Simulation summary

According to PBEsol, a (10-10)-oriented trigonal Fe₆Co₅Ni surface [P-3m1, trigonal] (film 10.3 angstroms in thickness) has a surface formation energy of 2.81 J/m².

At the PBEsol level, a neutral Hg-on-Te antisite (Hg_{Te}) in tetragonal CdHg₂SeTe₂ [I-4m2, tetragonal] (periodic cell with 30 atoms) shows a calculated largest gap near EF of 0.231 eV and a calculated highest occupied to lowest unoccupied eigenvalue gap of 0.231 eV.

According to r2SCAN, Cd substituting for In in Y3Co3In [Cmcm] (1 in 6) has a substitutional energy of 0.63 eV.

According to LDA, monoclinic ordered Zr₀.₅Ti₀.₅SnSe₄ [P2, monoclinic] (remark: doubtful: it includes the strain energy of another functional's geometry) has an alloy formation enthalpy from the P2/m parent compounds ZrSn₃Se₈ and ZrTi₃Se₈ of 22.47 meV/atom.

At the r2SCAN+SOC level, a Ca substitutional on La (Ca_{La}) in tetragonal LaPd₅P [P4/mmm, tetragonal] (1/4 substitution) shows a D(E) averaged from about 0.4 eV below to about 0.4 eV above EF of 0.328 states/eV per atom.

At the HSE06 level, a neutral Sn-site vacancy (V_{Sn}) (site 1 of 2) in monoclinic ordered Cd₁.₅Zn₀.₅SnO₄ [Pm, monoclinic] (periodic cell with 28 atoms) (remark: doubtful) shows a calculated largest gap near EF of 0.741 eV.

According to PBEsol, a (11-20)-oriented hexagonal ZrNiGe surface [P6₃mc, hexagonal] (film 6.1 angstroms in thickness) has a vacuum work function of 4.41 eV.

At the r2SCAN level, Mg4CuAu2Ge [C2/m] shows a calculated Eg of 0.00 eV.

At the WC level, a (010)-oriented monoclinic Ag₂AuGaF₆ surface [C2/m, monoclinic] (film 12.8 angstroms in thickness) (remark: doubtful: it includes the strain energy of another functional's geometry) shows a surface formation energy of 0.31 J/m².

At the vdW-DF-cx level, a free-standing 2D crystal of rhombohedral CaMgP₂Se₆ [R3, rhombohedral] (3L) shows an E_vac − E_VBM of 6.21 eV.

At the PBE0 level, monoclinic AgAuS₂ [P2₁/c, monoclinic] (remark: doubtful: the k-points may have missed a band edge, or a crossing of bands) shows a calculated largest gap near EF of 1.862 eV and a calculated highest occupied to lowest unoccupied eigenvalue gap of 1.862 eV.

According to HSE06+D3(BJ), a neutral S-site vacancy (V_{S}) (site 6 of 7) in monoclinic ordered Hf₀.₇₅Ti₀.₂₅S₁.₇₅Se₀.₂₅ [Cm, monoclinic] (periodic cell with 36 atoms) has a calculated highest occupied to lowest unoccupied eigenvalue gap of 1.116 eV, a net spin magnetic moment per cell of 2 μ_B and a largest atomic spin magnetic moment of 0.734 μ_B.